With r2SCAN+rVV10, we obtain for a surface Cu atom (bonded to H and 9 Cu; 0.1 Å above the adsorbate-free surface's top heavy atom; one of 3 alike) beside the adsorbed product of the step H2O → OH* + H* (H2O dissociates at a bond to H) on pristine Cu(111) (coverage 1.14 per nm²) (remark: the product may have lower forms) a bond length Cu-H of 1.74 Å, a shortest bond length Cu-Cu of 2.47 Å and a longest bond length Cu-Cu of 2.57 Å.